DFT results

ordered GeSe0.25S0.75 (P-1), Al replacing Ge, alloy with ordered site occupancy, 2i crystallographic site with 3 adjacent sulfur atoms, 2.44 Å away on average
functional: DD-RSH-CAM
distance from the Al atom to its nearest neighbour, S (charge +1): 2.25 Å
displacement of the Al atom from the lattice site (charge +1): 0.71 Å
distance from the Al atom to its nearest neighbour, S (charge 0): 2.33 Å
displacement of the Al atom from the lattice site (charge 0): 0.23 Å
distance from the Al atom to its nearest neighbour, S (charge -1): 2.35 Å
displacement of the Al atom from the lattice site (charge -1): 0.10 Å